Simulation summary

Nb2PS10Tl in Pc / r2SCAN+rVV10 shifted to the HSE06 gap / refractive index at 589 nm (nearly perpendicular to the bc plane) 2.70 / refractive index at 589 nm (along b) 2.74 / refractive index at 589 nm (at 3° from c) 2.99
Cu2MgS4Si in Pmn21 / r2SCAN shifted to the HSE06 gap / refractive index at 589 nm (along a) 2.46 / refractive index at 589 nm (along b) 2.52 / refractive index at 589 nm (along c) 2.53
Br12V2W in C2/m / r2SCAN+U+rVV10 shifted to the HSE06 gap / refractive index at 589 nm (at 23° from c) 3.09 / refractive index at 589 nm (at 24° from a) 3.31 / refractive index at 589 nm (along b) 3.46
BaCaFe4O7 in Cc / r2SCAN+U shifted to the HSE06 gap / refractive index at 589 nm (along c) 2.11 / refractive index at 589 nm (along b) 2.14 / refractive index at 589 nm (along a) 2.17
CoF6LiNa2 in I4/m / r2SCAN+U shifted to the HSE06 gap / refractive index at 589 nm (across c) 1.51 / refractive index at 589 nm (along c) 1.50
C13H19NO3 in P21 / r2SCAN+rVV10 shifted to the HSE06 gap / refractive index at 589 nm (along b) 1.63 / refractive index at 589 nm (at 19° from a) 1.70 / refractive index at 589 nm (at 21° from c) 1.80
AsBaF5 in Pbcm / r2SCAN shifted to the HSE06 gap / refractive index at 589 nm (along a) 1.57 / refractive index at 589 nm (along b) 1.57 / refractive index at 589 nm (along c) 1.62
Br6CsTl5 in C2/m / r2SCAN+rVV10 shifted to the HSE06 gap / refractive index at 589 nm (at 29° from a) 2.18 / refractive index at 589 nm (along b) 2.18 / refractive index at 589 nm (at 48° from c) 2.19
B2K2O7U in C2/c / r2SCAN shifted to the HSE06 gap / refractive index at 589 nm (nearly perpendicular to the bc plane) 1.68 / refractive index at 589 nm (along b) 1.74 / refractive index at 589 nm (at 8° from c) 1.75
ruthenium diselenide (RuSe2) in C2/m / r2SCAN+rVV10 shifted to the HSE06 gap / refractive index at 589 nm (at 5° from a) 3.18 / refractive index at 589 nm (nearly perpendicular to the ab plane) 4.48 / refractive index at 589 nm (along b) 4.45
LiPaPbS4 in Imma / r2SCAN+rVV10 shifted to the HSE06 gap / refractive index at 589 nm (along a) 2.51 / refractive index at 589 nm (along b) 2.74 / refractive index at 589 nm (along c) 2.76
C16H10AgF6N4O2Sb in P-1 / r2SCAN+rVV10 shifted to the HSE06 gap / refractive index at 589 nm (at 16° from a) 1.51 / refractive index at 589 nm (at 37° from c) 1.86 / refractive index at 589 nm (at 23° from b) 1.96